Crystal; Space group; Case; Functional; Calculated band gap [eV]
barium indium nitride Ba3InN; Pm-3m; -; PBEsol; 0.00
Pt2Ge2TeS; P2_1; -; HSE06; 0.62
SrClI; P3m1; -; r²SCAN; 4.76
ordered Ga0.5Al0.5N; P4/nmm; under 5 GPa; SCAN0; 4.68